formula; space group; method; result
Hf₆IrSb₂; No. 189; DFT-r2SCAN; "volume-specific absorption cross-section σ_abs/V of a small sphere in H₂O (400–700 nm) 14 μm²/μm³; volume-specific absorption cross-section σ_abs/V of a small sphere in H₂O (700–1350 nm) 4.5 μm²/μm³"
Na(CH₄ON₂)Cl·H₂O; No. 5; r2SCAN+rVV10; "effective electron mass at 9° to the a* axis 0.56 mₑ; b-axis electron effective mass 0.57 mₑ; m_e* at 9° from c 0.62 mₑ"
ScZrSb; No. 139; DFT-r2SCAN; "scandium electric field gradient (V_zz) -2.92 ×10²¹ V/m²; quadrupole asymmetry parameter for scandium 0.00; magnitude of the Sc quadrupole coupling constant 15.5 MHz; max. NQR freq. (Sc) 3.33 MHz; zirconium electric field gradient (V_zz) 2.27 ×10²¹ V/m²; quadrupole asymmetry parameter for zirconium 0.34"
CaRh₄Bi₁₂; No. 204; r2SCAN+rVV10; "imaginary part of the interband dielectric function at 0.5 eV 46; imaginary part of the interband dielectric function at 0.75 eV 33; imaginary part of the interband dielectric function at 1 eV 43; imaginary part of the interband dielectric function at 1.25 eV 41; imaginary part of the interband dielectric function at 1.5 eV 40; imaginary part of the interband dielectric function at 2 eV 30"